{"compound": "hexagonal LuAuAl", "space_group": "P-62m, #189", "method": "DFT (r2SCAN)", "mean Bader charge (Lu) [e]": 1.69, "mean Bader charge (Au) [e]": -2.85, "mean Bader charge (Al) [e]": 1.17}
{"compound": "BiMnO4", "space_group": "I41/a", "method": "r2SCAN+U", "mean Bader charge (Bi) [e]": 2.13, "mean Bader charge (Mn) [e]": 2.01, "mean Bader charge (O) [e]": -1.03}
{"compound": "orthorhombic Ti2Co3Ir3", "space_group": "Pmmm, #47", "method": "DFT (r2SCAN)", "mean Bader charge (Ti) [e]": 1.54, "mean Bader charge (Co) [e]": 0.00, "mean Bader charge (Ir) [e]": -1.03}
{"compound": "TiVSi", "space_group": "Pnma", "method": "DFT (r2SCAN)", "mean Bader charge (Ti) [e]": 1.26, "mean Bader charge (V) [e]": 0.49, "mean Bader charge (Si) [e]": -1.75}
{"compound": "monoclinic KLiGaI3", "space_group": "P21/m, #11", "method": "r2SCAN+rVV10", "mean Bader charge (K) [e]": 0.84, "mean Bader charge (Li) [e]": 0.89, "mean Bader charge (Ga) [e]": 0.55, "mean Bader charge (I) [e]": -0.76}
{"compound": "cubic PdSnSb", "space_group": "F-43m, #216", "method": "DFT (r2SCAN)", "mean Bader charge (Pd) [e]": -0.60, "mean Bader charge (Sn) [e]": 0.51, "mean Bader charge (Sb) [e]": 0.10}
{"compound": "rhombohedral CoAlO3", "space_group": "R-3, #148", "method": "r2SCAN+U", "mean Bader charge (Co) [e]": 1.53, "mean Bader charge (Al) [e]": 2.58, "mean Bader charge (O) [e]": -1.37}
{"compound": "triclinic BaAg2Te2", "space_group": "P-1, #2", "method": "r2SCAN+rVV10", "mean Bader charge (Ag) [e]": 0.12, "mean Bader charge (Ba) [e]": 1.39, "mean Bader charge (Te) [e]": -0.81}
{"compound": "trigonal TiMo2NiP4", "space_group": "P-3m1, #164", "method": "DFT (r2SCAN)", "mean Bader charge (Ti) [e]": 1.43, "mean Bader charge (Mo) [e]": 0.89, "mean Bader charge (Ni) [e]": 0.21, "mean Bader charge (P) [e]": -0.85}
{"compound": "Pr3Ni", "space_group": "Pnma", "method": "DFT (r2SCAN)", "mean Bader charge (Pr) [e]": 0.59, "mean Bader charge (Ni) [e]": -1.77}
{"compound": "trigonal Cs3LaSb2O6", "space_group": "P-3m1, #164", "method": "DFT (r2SCAN)", "mean Bader charge (Cs) [e]": 0.82, "mean Bader charge (La) [e]": 2.21, "mean Bader charge (Sb) [e]": 1.70, "mean Bader charge (O) [e]": -1.34}
{"compound": "tetragonal Nb4FeP", "space_group": "P4/mcc, #124", "method": "DFT (r2SCAN)", "mean Bader charge (Nb) [e]": 0.62, "mean Bader charge (Fe) [e]": -1.08, "mean Bader charge (P) [e]": -1.40}
{"compound": "tetragonal ScRhAu2", "space_group": "I-4m2, #119", "method": "DFT (r2SCAN)", "mean Bader charge (Sc) [e]": 1.68, "mean Bader charge (Rh) [e]": -0.45, "mean Bader charge (Au) [e]": -0.61}
{"compound": "Cu2Au8Al", "space_group": "C2/m", "method": "DFT (r2SCAN)", "mean Bader charge (Cu) [e]": 0.40, "mean Bader charge (Au) [e]": -0.33, "mean Bader charge (Al) [e]": 1.81}
{"compound": "rhombohedral Sc3Pd4Zn", "space_group": "R-3m, #166", "method": "DFT (r2SCAN)", "mean Bader charge (Sc) [e]": 1.62, "mean Bader charge (Pd) [e]": -1.25, "mean Bader charge (Zn) [e]": 0.16}
{"compound": "tetragonal Nb5Rh4Cu", "space_group": "P4/mmm, #123", "method": "DFT (r2SCAN)", "mean Bader charge (Nb) [e]": 0.97, "mean Bader charge (Rh) [e]": -1.03, "mean Bader charge (Cu) [e]": -0.73}